Crystal, Space group, System, experiment, Method, Remark, Result
Sn3Ge4Si3, Cm, -3% (001) biaxial strain, -, optB88-vdW, -, density of states within about 0.2 eV of the Fermi energy 0.118 states/eV per atom
NbTaO5, P2/m, -, -, HSE06, -, calculated direct band gap 4.111 eV
Gd2LiGe2Si, Pnnm, -, -, PBE+U, -, V/N 21.0 A^3/atom
rhombohedral Co17Th2, -, -1.5% [11-20] uniaxial strain, -, PBEsol, -, calculated VBM–CBM gap 0.00 eV
Ga4SbAs3, P3m1, -, -, r2SCAN, -, V/N 24.3 A^3/atom
SnNbCa2O6, P4/mmm, fixed Sr2NbSnO6 cell, -, LDA, -, density of states within about 0.2 eV of the Fermi energy 0.313 states/eV per atom
WTaS2Se2, P-3m1, -, -, LDA, -, density of states within about 0.4 eV of the Fermi energy 0.318 states/eV per atom
CaPbRu2O6, I-42m, -, -, LDA, doubtful, V/N 11.5 A^3/atom
ReMo2WSe8, Pmm2, -, -, PBE+D3(BJ), -, E_f -0.52 eV atom⁻¹
Rh3Si2, P-3m1, -2% (0001) biaxial strain, -, r2SCAN, without LO-TO splitting, maximum zone-center phonon frequency (no LO-TO splitting) 394 cm-1
NiAs-type barium monoxide, P63/mmc, +0.5% (0001) biaxial strain, unstrained BaO (Fm-3m): static permittivity = 34 (298 K), PBE, doubtful, static ε_r 32.4
Ti2NbHfO8, Pm, "[100], [010] shear strain component = +1.2%", -, RPBE, -, net magnetic moment μ 0.06 μ_B/atom
SnMg2SiO6, R3, +2.25% (10-10) biaxial strain, -, PBE0@PBE, -, calculated VBM–CBM gap 5.61 eV
RhTi2, I4/mcm, -, -, PET-MAD-S 1.6 (machine-learned potential), -, V/N 16.2 A^3/atom
Pd2LaSi, R-3m, -, -, PBEsol, -, V/N 19.6 A^3/atom
wurtzite AlSb, P63mc, +2.25% biaxial strain in the (0001) plane, -, LDA, -, out-of-plane strain ε_⊥ for the (0001) orientation -1.054 %
Sn4Cu3Au4Pd, C2/m, at 6 gigapascals, -, r2SCAN, -, maximum first-shell bond length around gold 2.895 Å; change in cell volume -4.912 %
WTaCAl, R3m, -, -, MACE-MPA-0 (machine-learned potential), -, E_f -0.23 eV atom⁻¹
Ni2Pt2GeSi3, Pm, -1.6% (100) biaxial strain, -, PBE, -, V/N 14.0 A^3/atom
Mg2MnSe3, C2/m, -1% biaxial strain in the (100) plane, -, LDA, -, largest atomic spin magnetic moment 4.561 μ_B
In2Ba3O3Se3, Imm2, -, -, MACE-MPA-0 (machine-learned potential), -, E_f -1.65 eV atom⁻¹
VMoS4, P-6m2, -1.6% (0001) biaxial strain, -, PBE+D3(BJ), -, out-of-plane strain ε_⊥ for the (0001) orientation 0.609 %
Ga2S2Te, I41md, +2.4% (001) biaxial strain, -, r²SCAN+D3(BJ), -, strain energy 6.011 meV atom⁻¹; mean in-plane normal stress in the tension-positive convention 1.657 GPa
AlTlLi2, Fm-3m, -, -, PBEsol, without LO-TO splitting, maximum zone-center phonon frequency (no LO-TO splitting) 328 cm-1